- α-Ge, pair made of a sulfur substitutional and a gallium substitutional, at the measured lattice, charge 0, spin 1/2, about C3v symmetry, nucleus: Ge with 4 Ge at 2.45 to 2.46 Å, 3.94 Å from the atom with the most spin, mean of 6 alike: DFT-HSE06 (remark: the cell is far too small for this state; sensitive to the k-mesh; rough, as it's sensitive to the k-mesh; the isotropic part lacks core polarization) smallest-magnitude principal value of the ⁷³Ge hyperfine tensor -19.3 MHz, ⁷³Ge principal hyperfine coupling constant of intermediate magnitude -19.8 MHz, largest-magnitude principal value of the ⁷³Ge hyperfine tensor -21.1 MHz
- α-quartz SiO2 (P3221), Ge on Si's site next to interstitial Cu, charge +2, spin 1/2, about C1 symmetry, nucleus: Ge with 4 O at 1.68 to 1.81 Å, part of the defect, 2.84 Å from the atom with the most spin: DFT-HSE06 (remark: the isotropic part lacks core polarization) smallest-magnitude principal value of the ⁷³Ge hyperfine tensor 1.81 MHz, ⁷³Ge principal hyperfine coupling constant of intermediate magnitude 1.87 MHz, largest-magnitude principal value of the ⁷³Ge hyperfine tensor 2.05 MHz
- cubic Y$_{2}$O$_{3}$, pair made of germanium at the yttrium position and germanium at the yttrium position, charge +1, spin 1/2, on the Y site with 6 O at a mean 2.28 Å and the Y site with 6 O at a mean 2.28 Å, about C1 symmetry, nucleus: Ge with 3 O at 1.82 to 1.89 Å, part of the defect and with the most spin: DFT-HSE06 (remark: this charge is never the stable one; the isotropic part lacks core polarization) smallest-magnitude principal value of the ⁷³Ge hyperfine tensor -779 MHz, ⁷³Ge principal hyperfine coupling constant of intermediate magnitude -780 MHz, largest-magnitude principal value of the ⁷³Ge hyperfine tensor -830 MHz
- hexagonal La$_{2}$O$_{3}$ (P-3m1), pair made of interstitial oxygen and germanium at the lanthanum position, charge +2, spin 1/2, about C1 symmetry, nucleus: Ge with 4 O at 1.76 to 1.81 Å, part of the defect, 2.79 Å from the atom with the most spin: DFT-HSE06 (remark: the isotropic part lacks core polarization) smallest-magnitude principal value of the ⁷³Ge hyperfine tensor 1.49 MHz, ⁷³Ge principal hyperfine coupling constant of intermediate magnitude 1.56 MHz, largest-magnitude principal value of the ⁷³Ge hyperfine tensor 1.62 MHz
- alpha-quartz GeO2 (P3121), F on O's site next to interstitial H, charge +1, spin 1/2, about C1 symmetry, nucleus: Ge with 3 O at 1.76 to 1.94 Å, part of the defect and with the most spin: DFT-HSE06 (remark: this charge is never the stable one; the isotropic part lacks core polarization) smallest-magnitude principal value of the ⁷³Ge hyperfine tensor -846 MHz, ⁷³Ge principal hyperfine coupling constant of intermediate magnitude -847 MHz, largest-magnitude principal value of the ⁷³Ge hyperfine tensor -897 MHz
- α-Al$_{2}$O$_{3}$, pair made of magnesium at the aluminum position and germanium at the aluminum position, charge -1, spin 1/2, about C3 symmetry, nucleus: Ge with 6 O at 2.02 to 2.04 Å, part of the defect and with the most spin: DFT-HSE06 (remark: this charge is never the stable one; the isotropic part lacks core polarization) smallest-magnitude principal value of the ⁷³Ge hyperfine tensor -1589 MHz, ⁷³Ge principal hyperfine coupling constant of intermediate magnitude -1589 MHz, largest-magnitude principal value of the ⁷³Ge hyperfine tensor -1596 MHz
- zinc-blende SiGe (F-43m), Fe on Si's site, an ordered alloy, charge -2, spin 2, about Td symmetry, nucleus: Ge with 4 Si at 2.39 to 2.40 Å, 6.06 Å from the atom with the most spin, mean of 12 alike: DFT-HSE06 (remark: the isotropic part lacks core polarization) smallest-magnitude principal value of the ⁷³Ge hyperfine tensor -0.39 MHz, ⁷³Ge principal hyperfine coupling constant of intermediate magnitude -0.41 MHz, largest-magnitude principal value of the ⁷³Ge hyperfine tensor -1.13 MHz